triclinic Sb2O2ICl in P-1 was studied in r2SCAN with independent particles and HSE06's gap, where its optical absorption coefficient α at 350 nm equals 11.49 per μm.